According to LDA, ZnSiO3 (R32) (+2% (0001) biaxial strain) has a calculated energy gap of 2.6 eV.

At the PET-MAD-S 1.6 (machine-learned potential) level, MgAuF3 (Pm-3m) (remark: without LO-TO splitting) shows an ω_max(Γ) of 525 cm-1.

At the PBEsol level, LiHS (Pmc2_1) shows a wavenumber of the lowest-lying optical phonon at the Brillouin zone centre (negative if imaginary) of 42.03 cm-1, a one-third of the trace of the high-frequency dielectric tensor of 3.284 and an isotropically averaged refractive index n(λ → ∞) of 1.812.

At the PBEsol level, TaSi2 (I4/mmm) (keeping the WSi2 lattice) shows a N(E) within ~0.2 eV of E_F of 0.269 states/eV per atom and an average v_F of 7.797 10⁵ m/s.

According to optB88-vdW, CoNi6Cu (P4/mmm) (remark: doubtful: it includes the strain energy of another functional's geometry) has a heat of formation of 0.0 eV per atom.

According to PBE, ordered Si0.125Ge0.875 (Amm2) (shear strain of +3.6% between the [100] and [010] directions) has a mean nearest-neighbour (NN) spacing of 2.459 Å, a shortest bond length from Ge to its first coordination sphere of 2.441 Å and a distance from Ge to its farthest first-shell neighbor of 2.498 Å.

According to LAK, BaSrZr2O6 (P4/mmm) (+1.5% biaxial strain in the (001) plane, other dimensions held) has a calculated energy gap of 3.7 eV.

At the PET-OMat-S (machine-learned potential) level, a sheet of Sb3InSe2Te4 (+0.75% uniaxial strain in its plane, at right angles to a shortest lattice vector) shows a strain energy E_s of 0.310 meV atom⁻¹ and a uniaxial stress (tension positive) of 0.399 N/m.

At the r2SCAN level, ordered PbTe0.5S0.5 (R-3m) (+3% (0001) biaxial strain) shows a cell volume per atom of 31 Å³/atom.

At the PET-OMat-S (machine-learned potential) level, TaWN2 (P3m1) ([0001] axis strained uniaxially by +1%) shows a cell volume per atom of 13 Å³/atom.

According to PBEsol, Pb3Hg2Te5 (C2/m) (-2.4% (100) biaxial strain) has a N(E) within ~0.2 eV of E_F of 0.322 states/eV per atom, a strain energy E_s of 6.339 meV atom⁻¹ and a mean in-plane stress (negative in compression) of -1.414 GPa.

At the LAK level, HfGeO4 (R-3m) (on the lattice of HfZrO4) shows a calculated energy gap of 1.3 eV.

At the PBE level, Y3AlN4 (R-3m) shows a crystallographic density D_x of 5.498 g/cm³, a mean nearest-neighbour (NN) spacing of 2.344 Å, a unit cell dimension a of 3.359 Å, a cell parameter along the c axis of 32.44 Å and an average Al-site bond length (6 nearest neighbors) of 2.237 Å.

According to LDA, InGaNAs (Pmm2) has a N(E) within ~0.2 eV of E_F of 0.247 states/eV per atom and an average v_F of 5.218 10⁵ m/s.

According to rev-vdW-DF2, GeBi2Sb2Te7 (P3m1) (shear strain of +0.75% between the [1-100] and [0001] directions) has a strain energy E_s of 0.180 meV atom⁻¹ and a shear stress τ of 0.240 GPa.

At the HSE06@PBE level, ordered AlSb0.5P0.5 (R3m) shows a calculated energy gap of 1.1 eV.

According to LAK, CuAu-type In0.5Ga0.5P has a cell volume per atom of 24 Å³/atom.

At the PBE level, rutile (TiO2) (remark: doubtful: it includes the strain energy of another functional's geometry) shows a heat of formation of -3.0 eV per atom. When TiO2 (P42/mnm) is measured, the formation enthalpy is -944 kJ/mol (rutile, 298 K).

At the MACE-MPA-0 (machine-learned potential) level, rocksalt VH (Fm-3m) (remark: without LO-TO splitting) shows an ω_max(Γ) of 953 cm-1.

According to PET-OMat-S (machine-learned potential), ordered HgS0.5Te0.5 (R-3m) has a cell volume per atom of 25 Å³/atom.

According to PBE, InGaScAlSe6 (R3) has a hole effective mass (harmonic mean over directions) of 0.733 m_e.

According to PBEsol, MoSn2 (P6222) has a heat of formation of 0.1 eV per atom.

According to PBEsol, TiCoNi2Al2 (P3m1) (+3% (0001) biaxial strain) has a N(E) within ~0.2 eV of E_F of 0.829 states/eV per atom, a strain energy E_s of 25.28 meV atom⁻¹ and a mean in-plane stress (negative in compression) of 10.58 GPa.

At the PBEsol level, NiAs-type CrTe (P6_3/mmc) shows a magnetization M of 1.9 Bohr magnetons per atom. In experiments on it, the saturation moment per atom is 1.25 μB (0 K).

According to PBEsol, Sc2BiFeO6 (R3) has a unit cell dimension a of 5.428 Å, a cell parameter along the c axis of 14.22 Å, a crystallographic density D_x of 6.190 g/cm³, a mean nearest-neighbour (NN) spacing of 2.043 Å, a shortest bond length from Bi to its first coordination sphere of 2.352 Å and a distance from Bi to its farthest first-shell neighbor of 2.369 Å.

At the LDA level, Pb3SnS4 (P4/mmm) (+0.8% (110) biaxial strain) shows a strain energy E_s of 1.640 meV atom⁻¹ and a mean in-plane stress (negative in compression) of 1.288 GPa.

At the r2SCAN+D3(BJ) level, Y2Bi2AsCl (P3m1) shows a crystallographic density D_x of 6.557 g/cm³, a mean nearest-neighbour (NN) spacing of 2.960 Å, a unit cell dimension a of 3.977 Å, a cell parameter along the c axis of 26.12 Å and an average As-site bond length (6 nearest neighbors) of 2.861 Å.

According to PBEsol, TiNbCN (Cm) (ε_biax = +1.5% in the (001) plane, all other strains zero) has a N(E) within ~0.4 eV of E_F of 0.355 states/eV per atom, a strain energy E_s of 9.528 meV atom⁻¹ and a mean in-plane stress (negative in compression) of 9.930 GPa.

At the rev-vdW-DF2 level, Al3B5N8 (Pmm2) shows a heat of formation of -1.0 eV per atom.

According to LDA, MgSnSb2 (R3m) has a heat of formation of -0.1 eV per atom.

According to PBE+U, CoTl2O4 (Cmcm) has a maximum local spin moment of 2.650 μ_B.

At the LDA level, monoclinic ZnWO4 (+1% (001) biaxial strain) shows a calculated energy gap of 2.7 eV.